- Ba3Ca2As4 (space group C2/m): r²SCAN+rVV10 L* (CIELAB colour) 66, colour parameter a* -2, CIELAB b* (+ yellow, − blue) -2, C* 3